Simulation summary

PET-OMAD-S (machine-learned potential) run on Br1 Cl5 Ge1 Rb2 [I4mm] finished: elastic constant C44 = 9.24 GPa, Poisson's ratio (Hill average) = 0.256, longitudinal speed of sound in a polycrystal = 2.603 km/s, transverse speed of sound in a polycrystal = 1.490 km/s, elastic Debye temperature = 162.7 K
PET-OMAD-S (machine-learned potential) run on N4 Ta2 Ti1 W1 [P3m1] finished: elastic constant C44 = 175.6 GPa, Poisson's ratio (Hill average) = 0.240, longitudinal speed of sound in a polycrystal = 6.556 km/s, transverse speed of sound in a polycrystal = 3.836 km/s, elastic Debye temperature = 583.5 K
PET-OMAD-S (machine-learned potential) run on Al3 N1 P1 Sb1 [P3m1] finished: elastic constant C44 = 29.98 GPa, Poisson's ratio (Hill average) = 0.388, longitudinal speed of sound in a polycrystal = 5.189 km/s, transverse speed of sound in a polycrystal = 2.224 km/s, elastic Debye temperature = 280.4 K
PBEsol+D3(BJ) run on Cs1 P1 Rb2 [Fm-3m] finished: elastic constant C44 = 16.24 GPa, Poisson's ratio (Hill average) = 0.284, longitudinal speed of sound in a polycrystal = 2.786 km/s, transverse speed of sound in a polycrystal = 1.530 km/s, elastic Debye temperature = 158.2 K
PET-MAD-S 1.6 (machine-learned potential) run on Au1 Cu1 In2 O4 [P-6m2] finished: elastic constant C44 = 14.29 GPa, Poisson's ratio (Hill average) = 0.385, longitudinal speed of sound in a polycrystal = 4.680 km/s, transverse speed of sound in a polycrystal = 2.025 km/s, elastic Debye temperature = 281.1 K
MACE-MPA-0 (machine-learned potential) run on Al4 Co1 Cu1 [R-3m] finished: elastic constant C44 = 36.64 GPa, Poisson's ratio (Hill average) = 0.312, longitudinal speed of sound in a polycrystal = 6.114 km/s, transverse speed of sound in a polycrystal = 3.196 km/s, elastic Debye temperature = 426.9 K
MACE-MPA-0 (machine-learned potential) run on KNaAsH [P3m1] finished: elastic constant C44 = 5.15 GPa, Poisson's ratio (Hill average) = 0.323, longitudinal speed of sound in a polycrystal = 3.610 km/s, transverse speed of sound in a polycrystal = 1.845 km/s, elastic Debye temperature = 210.0 K
PET-OMat-S+D3(BJ) (machine-learned potential) run on Ga4 In3 Sb7 [R3m] finished: elastic constant C44 = 18.58 GPa, Poisson's ratio (Hill average) = 0.292, Vickers hardness (empirical estimate) = 3.172 GPa, longitudinal speed of sound in a polycrystal = 3.583 km/s, transverse speed of sound in a polycrystal = 1.943 km/s, elastic Debye temperature = 204.5 K
PET-OMAD-S (machine-learned potential) run on Cd1 Mg1 Se3 Zn1 [R3m] finished: elastic constant C44 = 13.90 GPa, Poisson's ratio (Hill average) = 0.354, longitudinal speed of sound in a polycrystal = 3.947 km/s, transverse speed of sound in a polycrystal = 1.874 km/s, elastic Debye temperature = 213.2 K
DFT-PBEsol run on Br2 Cl4 Mn1 Rb2 [I4/mmm] finished: elastic constant C44 = 9.00 GPa, largest spin moment on one atom = 2.826 μB, Poisson's ratio (Hill average) = 0.268, longitudinal speed of sound in a polycrystal = 2.566 km/s, transverse speed of sound in a polycrystal = 1.444 km/s, elastic Debye temperature = 158.4 K
DFT (LDA) run on Cd3 Hg1 S2 Te2 [P3m1] finished: elastic constant C44 = 11.98 GPa, Poisson's ratio (Hill average) = 0.370, longitudinal speed of sound in a polycrystal = 3.411 km/s, transverse speed of sound in a polycrystal = 1.548 km/s, elastic Debye temperature = 169.3 K
hybrid DFT (HSE06) run on Cu1 In1 Pt1 Sc1 [F-43m] finished: elastic constant C44 = 72.92 GPa, Poisson's ratio (Hill average) = 0.347
PET-OMat-S (machine-learned potential) run on ZrNiCuAl [P63mc] finished: elastic constant C44 = 57.34 GPa, Poisson's ratio (Hill average) = 0.303, longitudinal speed of sound in a polycrystal = 5.703 km/s, transverse speed of sound in a polycrystal = 3.029 km/s, elastic Debye temperature = 408.0 K
MACE-MPA-0 (machine-learned potential) run on B5N2P2As [R3m] finished: elastic constant C44 = 109.1 GPa, Poisson's ratio (Hill average) = 0.344, Vickers hardness (empirical estimate) = 11.77 GPa, longitudinal speed of sound in a polycrystal = 9.365 km/s, transverse speed of sound in a polycrystal = 4.561 km/s, elastic Debye temperature = 715.2 K
DFT (r2SCAN) run on P2 Sr1 Tl2 [P63/mmc] finished: elastic constant C44 = 25.69 GPa, Poisson's ratio (Hill average) = 0.240, longitudinal speed of sound in a polycrystal = 3.599 km/s, transverse speed of sound in a polycrystal = 2.105 km/s, elastic Debye temperature = 229.1 K
DFT-PBEsol run on Ge1 S1 Se1 Sn1 [R3m] (remark: doubtful: it relaxed to a cell whose proportions differ from the given one's by over 8%) finished: elastic constant C44 = 40.54 GPa, Poisson's ratio (Hill average) = 0.244, longitudinal speed of sound in a polycrystal = 4.045 km/s, transverse speed of sound in a polycrystal = 2.354 km/s, elastic Debye temperature = 274.4 K
DFT-PBEsol run on Hg1 S1 Se2 Zn2 [P3m1] finished: elastic constant C44 = 20.48 GPa, Poisson's ratio (Hill average) = 0.337, longitudinal speed of sound in a polycrystal = 3.843 km/s, transverse speed of sound in a polycrystal = 1.906 km/s, elastic Debye temperature = 223.2 K
DFT (r2SCAN) run on Au1 Ca1 Sb1 Sr1 [F-43m] finished: elastic constant C44 = 15.70 GPa, Poisson's ratio (Hill average) = 0.283, longitudinal speed of sound in a polycrystal = 3.395 km/s, transverse speed of sound in a polycrystal = 1.869 km/s, elastic Debye temperature = 202.9 K
hybrid DFT (HSE06) run on Nb2 Rh1 V1 [P4/mmm] finished: elastic constant C44 = -105.5 GPa
PET-OMAD-S (machine-learned potential) run on Al1 Rb1 Si1 [P-6m2] finished: elastic constant C44 = 15.53 GPa, Poisson's ratio (Hill average) = 0.188, longitudinal speed of sound in a polycrystal = 4.896 km/s, transverse speed of sound in a polycrystal = 3.034 km/s, elastic Debye temperature = 321.7 K
MACE-MPA-0 (machine-learned potential) run on Ag2 Hf1 Ti1 [P4mm] finished: elastic constant C44 = 83.60 GPa, Poisson's ratio (Hill average) = 0.327, longitudinal speed of sound in a polycrystal = 4.404 km/s, transverse speed of sound in a polycrystal = 2.231 km/s, elastic Debye temperature = 282.3 K
PET-OMat-S (machine-learned potential) run on Al8 La1 Zr3 [P3m1] finished: elastic constant C44 = 69.78 GPa, Poisson's ratio (Hill average) = 0.206, longitudinal speed of sound in a polycrystal = 6.294 km/s, transverse speed of sound in a polycrystal = 3.829 km/s, elastic Debye temperature = 471.6 K
PET-OMAD-S (machine-learned potential) run on In2GaAlP4 [P-4m2] finished: elastic constant C44 = 44.44 GPa, Poisson's ratio (Hill average) = 0.296, Vickers hardness (empirical estimate) = 5.139 GPa, longitudinal speed of sound in a polycrystal = 5.345 km/s, transverse speed of sound in a polycrystal = 2.877 km/s, elastic Debye temperature = 337.6 K
PET-OMAD-S (machine-learned potential) run on Be1 Ge2 Mg1 P4 [I-4] finished: elastic constant C44 = 50.70 GPa, Poisson's ratio (Hill average) = 0.282, longitudinal speed of sound in a polycrystal = 6.330 km/s, transverse speed of sound in a polycrystal = 3.485 km/s, elastic Debye temperature = 429.4 K